First-principles data

When V5Ga4 (space group I4/mmm) is calculated with r2SCAN + SOC, the magnetic anisotropy constant is -0.28 MJ/m³ and the magnetic anisotropy energy is -0.044 meV per magnetic atom.